Simulation summary

crystal & space group & theory & B$_{0}$ [GPa] \\
\hline
Sc$_{4}$NiRh$_{3}$ & No. 123 & r2SCAN & 141 \\